compound, system, method, Zn–O bond length to the surface before the recoil [Å], mean d_Zn-F to the surface prior to the kick [Å], F–Zn bond length to the surface before the recoil [Å], Zn-F bond length within the group before the kick [Å], net charge of the group from Bader analysis before the impulse [e], "q(Zn) of the kicked atom (Bader partitioning, before recoil) [e]"
"wz-ZnO(101̄0) (bare, then O exchanged for 2 F, 6.0/nm²)", "recoil ejection of ZnF from the surface, ZnF (bridging ligands included) kicked normal to and out of the surface, 1 Zn-O, 2 Zn-F and 1 F-Zn bonds to the surface, Zn lying 0.75 Å below the top atom, 1.34 nm² lateral cell, 0 K", r2SCAN, 1.97, 1.92, 1.90, 1.90, 0.68, 1.41